Q: What does r2SCAN on r2SCAN+rVV10 geometries give for a surface O atom (bonded to H and Si, and to Hf of the adsorbate; level with the adsorbate-free surface's top heavy atom) beside the adsorbed product of the step Hf-O-H* + SiH(NMe2)3 → Hf-O-SiH(NMe2)2* + HNMe2 (earlier: HfCl4 binds at O-H and loses Cl as HCl, then H2O replaces the grafted group's Cl with OH, releasing HCl (three times)) on (101) face of alpha-cristobalite SiO2 carrying 4.9 hydroxyls per square nanometre as single silanols (areal coverage of 0.61 per square nanometer) (remark: the product may have lower forms)?
A: The Bader charge of O (ground state) is -1.45 e and the Bader charge of O (with the core hole, counting its charge) is -0.86 e.

Task: estimate the DFT (r2SCAN) result for the complex formed by H at an interstitial site and Ti at the Hf position in m-hafnium(IV) oxide (charge +1, atom: O with 1 H at 0.98 Å, 1 Ti at 2.13 Å and 2 Hf at 2.21 to 2.27 Å, 1.0 Å from the defect).
Answer: Bader charge of O (ground state) -1.32 e and change in the Bader charge of O (from the perfect crystal) -0.03 e